revM11 predicts that Ba3SrPd4Te4 [C2] has a calculated energy band gap of 5.09 eV. DFT-HSE06 predicts that Al₇Sb₅As₂ [R3m, no. 160] (-2% biaxial strain in the (0001) plane) has a calculated energy band gap of 1.27 eV. DFT-PBEsol gives Cd₂GeTe₄ [I4̄2m, no. 121] a calculated energy band gap of 0.86 eV. evGW@r2SCAN predicts that Pb₇SnSe₈ [Fm3̄m, no. 225] (remark: doubtful: the gap is so narrow that the bands may be crossed or inverted) has a calculated energy band gap of 0.07 eV.